Simulation summary

RbKNaSb [P-3m1, #164] by r2SCAN → B_0 15 GPa
TaPd [P4/mmm, #123] by r2SCAN → B_0 222 GPa
InAlPSb [P-4m2, #115], lattice fixed to that of InGaPSb by PET-MAD-S 1.6 (machine-learned potential) → B_0 59 GPa
Ti3N [P6_322, #182] by MACE-MPA-0 (machine-learned potential) → B_0 137 GPa
AuPbBi [Fddd, #70] by MACE-MPA-0 (machine-learned potential) → B_0 56 GPa
HgMg3S3Te [R3m, #160] by PET-OMat-S (machine-learned potential) → B_0 46 GPa
MgZn3Hg2S2Se4 [Cm, #8] by PET-OMat-S+D3(BJ) (machine-learned potential) → B_0 58 GPa
MoCo4Ga3 [I4/mmm, #139] by PET-OMat-S (machine-learned potential) → B_0 170 GPa
RbSbF4 [C2, #5], lattice fixed to that of CsSbF4 by r2SCAN → B_0 5 GPa
CaLaFe4Si4 [P4/mmm, #123] by SevenNet-0 (machine-learned potential) → B_0 111 GPa
MgLaPt2Al2 [P-3m1, #164] by HSE06 → B_0 101 GPa
InV4Cu3O12 [Im-3, #204] by r2SCAN → B_0 239 GPa
LiBa2PtO6 [P4/mmm, #123] by SevenNet-0 (machine-learned potential) → B_0 95 GPa
Tl2NiCl5 [I4mm] by PBEsol → B_0 18 GPa
RbSnBi [P6_3mc, #186] by LDA → B_0 23 GPa
MoNi3Si5 [P3m1, #156] by PET-OMat-S (machine-learned potential) → B_0 157 GPa